Computed values

Compound, Case, Functional, Remark, e²qQ/h for ⁶⁹Ga [MHz], Site spin magnetisation (Voronoi-cell integration) [electrons]
GaN, "O interstitial defect (Oᵢ), charge -1, spin 1/2, about Cs symmetry, nucleus: Ga with 4 N at 1.94 to 2.01 Å and 1 O at 2.11 Å, 1.94 Å from the atom with the most spin, mean of 2 alike", DD-PBE0 on HSE06 geometries, this charge is never the stable one, -21.0, -0.006